## Hg2ZnSTe2 (I-4m2)
Stillinger-Weber (force field) results
volume: 28.8 Å³/atom

## AcHO2 (P21/m), (100) surface, 4.3 Å film
TASK results
remark: doubtful: the result may have an error that comes from the set-up or the analysis
calculated band gap: 4.36 eV

## Al2BP3, slab model of the (100) surface, about 7 Å thick, orientation given in the ordered crystal's axes, with arsenic in place of the outermost phosphorus
HISS results
ionization potential: 6.12 eV

## Hf2Rh2Au (100) (P4/mbm), d_slab = 7.4 Å
HSE06 results
remark: doubtful
density of states within about 0.2 eV of the Fermi level: 0.522 states/eV per atom